Calculated properties

## InSe in P63mc
DFT (PBEsol) results
formation energy: -0.28 eV per atom
measured: InSe (phase not stated): formation enthalpy -118 kJ/mol, or -0.6115 eV/atom (298.15 K)